DFT results

Calculations on ordered MgBr0.5Cl1.5 in #8 with PBE+D3(BJ) yield a lattice constant a of 13.56 Å, a lattice constant b of 3.670 Å, a lattice constant c of 6.343 Å, a density of 2.795 g/cm³ and a mean distance to the nearest neighbour of 2.529 Å.

With LDA, we obtain for Hf4O7S in #1 (under uniaxial strain of +2% in the [010] direction, other dimensions fixed) an energy relative to the unstrained cell of 3.905 meV/atom and a uniaxial stress, positive in tension of 5.839 GPa.

With PBE, we obtain for NaCl-type AsSc a formation energy of -1.38 eV per atom. Experiment gives it a formation enthalpy of -268 kJ/mol (298 K).

With r²SCAN, we obtain for Zn2SnSiO6 in P21/c a volume of 9.6 Å³ per atom.

Calculations on cubic double perovskite O6Pb2SbSc with PBEsol yield a formation energy of -1.97 eV per atom.

Calculations on MoSSe in #187 with GFN1-xTB (tight binding) (remark: doubtful: it relaxed to a cell whose proportions differ from the given one's by over 8%) yield an electron effective mass of 0.80 electron masses.

With revPBE, we obtain for SrNiOS in Pmmm a volume of 18.9 Å³ per atom.

Calculations on Ga3P2Sb in P3m1 with PBE+D3(BJ) yield a density of states within about 0.2 eV of the Fermi level of 0.027 states/eV per atom.

Calculations on FeMn7Ni8 in #69 with PBE yield a bulk modulus of 151 GPa.

Calculations on Mg2Zn3O5 in R-3m with PBE yield a lattice constant a of 3.043 Å, a lattice constant c of 37.26 Å, a density of 5.415 g/cm³, a mean distance to the nearest neighbour of 2.143 Å, a shortest distance from Mg to its first shell of neighbours of 2.121 Å and a longest distance from Mg to its first shell of neighbours of 2.140 Å.

Calculations on rutile (O2Ti) (-1.2% isotropic strain within the (100) plane) with GLLB-SC yield a calculated band gap of 3.87 eV. In the lab, unstrained O2Ti (rutile, P42/mnm) shows a band gap of 3.05 eV (approximate).

Calculations on kesterite Cu2Se4SnZn in #82 (+3.38% shear, axes [110] and [001]) with PBEsol+D3(BJ) yield a calculated band gap of 0.00 eV. Measurements on unstrained Cu2Se4SnZn (kesterite, I-4) find a band gap of 1.05 eV (300 K, direct).